First-principles data

Crystal  Space group  Functional  Result
rhombohedral Cu6Pd12Cr  No. 148  DFT (r2SCAN)  electric field gradient (EFG) Vzz at chromium nuclei -0.53 ×10²¹ V/m²; EFG asymmetry parameter η at the Cr site 0.00; magnitude of e²qQ/h at the Cr site 1.92 MHz; max. NQR freq. (Cr) 0.962 MHz; electric field gradient (EFG) Vzz at copper nuclei 0.65 ×10²¹ V/m²; EFG asymmetry parameter η at the Cu site 0.72
orthorhombic AlGa6Zn  No. 38  DFT (r2SCAN)  electric field gradient (EFG) Vzz at zinc nuclei 2.17 ×10²¹ V/m²; EFG asymmetry parameter η at the Zn site 0.13; magnitude of e²qQ/h at the Zn site 6.40 MHz; max. NQR freq. (Zn) 1.91 MHz; electric field gradient (EFG) Vzz at aluminum nuclei 0.88 ×10²¹ V/m²; EFG asymmetry parameter η at the Al site 0.57
Zr3Rh4Ge2Si2  Immm  DFT (r2SCAN)  electric field gradient (EFG) Vzz at rhodium nuclei -4.09 ×10²¹ V/m²; EFG asymmetry parameter η at the Rh site 0.89; electric field gradient (EFG) Vzz at germanium nuclei 8.87 ×10²¹ V/m²; EFG asymmetry parameter η at the Ge site 0.45; magnitude of e²qQ/h at the Ge site 42.1 MHz; max. NQR freq. (Ge) 6.89 MHz
rhombohedral V3CrZn2O8  No. 148  r2SCAN+U  electric field gradient (EFG) Vzz at zinc nuclei 1.10 ×10²¹ V/m²; EFG asymmetry parameter η at the Zn site 0.00; magnitude of e²qQ/h at the Zn site 3.26 MHz; max. NQR freq. (Zn) 0.978 MHz; electric field gradient (EFG) Vzz at chromium nuclei 0.094 ×10²¹ V/m²; EFG asymmetry parameter η at the Cr site 0.00
triclinic BiAg2S3  No. 2  DFT (r2SCAN)  electric field gradient (EFG) Vzz at bismuth nuclei -9.55 ×10²¹ V/m²; EFG asymmetry parameter η at the Bi site 0.27; magnitude of e²qQ/h at the Bi site 97.4 MHz; max. NQR freq. (Bi) 16.1 MHz
tetragonal Cu2ScY  No. 123  DFT (r2SCAN)  electric field gradient (EFG) Vzz at copper nuclei -1.33 ×10²¹ V/m²; EFG asymmetry parameter η at the Cu site 0.00; magnitude of e²qQ/h at the Cu site 7.08 MHz; max. NQR freq. (Cu) 3.54 MHz
tetragonal Pt4YSr2Ge3  No. 115  DFT (r2SCAN)  electric field gradient (EFG) Vzz at strontium nuclei 3.18 ×10²¹ V/m²; EFG asymmetry parameter η at the Sr site 0.04; magnitude of e²qQ/h at the Sr site 23.4 MHz; max. NQR freq. (Sr) 3.91 MHz; electric field gradient (EFG) Vzz at yttrium nuclei 6.34 ×10²¹ V/m²; EFG asymmetry parameter η at the Y site 0.00
tetragonal In2MgCa  No. 123  DFT (r2SCAN)  electric field gradient (EFG) Vzz at calcium nuclei -0.90 ×10²¹ V/m²; EFG asymmetry parameter η at the Ca site 0.00; magnitude of e²qQ/h at the Ca site 0.889 MHz; max. NQR freq. (Ca) 0.191 MHz; electric field gradient (EFG) Vzz at magnesium nuclei -0.15 ×10²¹ V/m²; EFG asymmetry parameter η at the Mg site 0.00
tetragonal ordered Sr0.8Ca0.2Mg  No. 123  DFT (r2SCAN)  electric field gradient (EFG) Vzz at calcium nuclei 0.71 ×10²¹ V/m²; EFG asymmetry parameter η at the Ca site 0.00; magnitude of e²qQ/h at the Ca site 0.697 MHz; max. NQR freq. (Ca) 0.149 MHz
tetragonal RuFeO4  No. 109  r2SCAN+U  electric field gradient (EFG) Vzz at iron nuclei -3.06 ×10²¹ V/m²; EFG asymmetry parameter η at the Fe site 0.69; electric field gradient (EFG) Vzz at ruthenium nuclei -2.97 ×10²¹ V/m²; EFG asymmetry parameter η at the Ru site 0.14; magnitude of e²qQ/h at the Ru site 33.0 MHz; max. NQR freq. (Ru) 9.88 MHz
tetragonal Au2Ti  No. 139  DFT (r2SCAN)  electric field gradient (EFG) Vzz at titanium nuclei 1.16 ×10²¹ V/m²; EFG asymmetry parameter η at the Ti site 0.00; magnitude of e²qQ/h at the Ti site 6.94 MHz; max. NQR freq. (Ti) 1.49 MHz
orthorhombic In3AsSe3  No. 31  r2SCAN+rVV10  electric field gradient (EFG) Vzz at arsenic nuclei -2.66 ×10²¹ V/m²; EFG asymmetry parameter η at the As site 0.51; magnitude of e²qQ/h at the As site 20.0 MHz; max. NQR freq. (As) 10.4 MHz